Relaxed structures from a DFT study of the gas-phase silylation ZrF4 + SiH2Cl2 → Zr(SiHCl2)F3 + HF

They can include metastable forms and fragments. Learned potentials proposed many of the starting structures.

A free molecule (2 Cl, 3 F, 1 H, 1 Si and 1 Zr atoms, singlet), relaxed in ωB97X-D3(BJ):
8
pbc="F F F"
Zr 0.92 0.866 -0.025
Cl -2.898 -0.589 0.611
Si -0.91 -1.041 0.414
H -0.803 -2.507 0.608
Cl -0.411 -0.789 -1.696
F 1.331 1.545 1.7
F 0.208 2.357 -0.959
F 2.564 0.158 -0.653

The products' complex (2 Cl, 4 F, 2 H, 1 Si and 1 Zr atoms, singlet), relaxed in ωB97X-D3(BJ):
10
pbc="F F F"
Zr 1.138 0.879 0.01
F -0.817 1.356 1.163
F 0.701 2.471 -0.927
F 1.948 1.006 1.721
F 2.484 0.076 -1.056
Cl -2.195 -1.1 0.844
Si -0.48 -1.323 -0.419
H -0.111 -2.739 -0.182
H -1.456 0.614 1.191
Cl -1.211 -1.24 -2.345
